crystal & symmetry & method & surface energy [J/m²] & experiment \\
\hline
Au$_3$Cu$_2$(107) & I4/mmm & r2SCAN & 1.1 & Cu0.4Au0.6 (alloy): mean surface energy 0.91 J/m² (1123 K) \\